compound & space group & case & theory & remark & result \\
\hline
Ti2VSi2 & P4/mbm & +0.5% uniaxial strain along [110] & GGA-PBEsol & - & mean atomic volume 14.2 Å^3/atom \\
Hf2TiSe5S & Cm & - & rVV10 & doubtful: the gap is so narrow that the bands may be crossed or inverted & calculated bandgap 0.06 eV \\
BaPb₂Te₃ & P3̄m1, No. 164 & - & AM05 & - & mean atomic volume 37.1 Å^3/atom \\
Ag₂CdGeSe₄ & I4̄, No. 82 & - & r²SCAN & - & me* 0.08 m0 \\
CsCl-type RhIn & Pm-3m & -0.8% biaxial strain in the (110) plane & GGA-PBEsol & - & density of states within about 0.2 eV of the Fermi energy 0.598 states/eV per atom; average Fermi velocity 4.054 10⁵ m/s; strain energy per atom 1.626 meV per atom; avg. in-plane stress (+ = tension) -2.124 GPa \\
Li₂AuCu₃ & P4/mmm, No. 123 & - & HSE06 & - & E_form -0.05 eV/atom \\
MoNbV₄ & F4̄3m, No. 216 & - & HSE06 & doubtful: it includes the strain energy of another functional's geometry & E_form -0.10 eV/atom \\
Rb₂ZrCl₂Br₄ & C2/m, No. 12 & - & LAK & - & calculated direct band gap 3.376 eV \\